Compound, Space group, System, Method, Remark, Surface energy γ [J m⁻²]
Si3Te2S, P-3m1, (10-11) face, r2SCAN+rVV10, perhaps lowered by a distortion, 0.14
NaSbF6, Fm-3m, (1 1 0) face, DFT-r2SCAN, -, 0.21
Ti3Pd2, I4/mmm, (1 0 5) face, DFT-r2SCAN, -, 1.74
stannite-type Cu2CdSiTe4, -, (1 0 2) face, DFT-r2SCAN, -, 0.38
Ag2ZrTeO6, R-3, (11-23) face, DFT-r2SCAN, -, 1.07
TaMo7, Immm, (001) surface, DFT-r2SCAN, -, 3.04
orthoferrite SmFeO3, Pnma, (121) surface, DFT-r2SCAN, -, 1.26
Cs2RbYBr6, Fm-3m, (2 1 1) face, r2SCAN+rVV10, perhaps lowered by a distortion, 0.24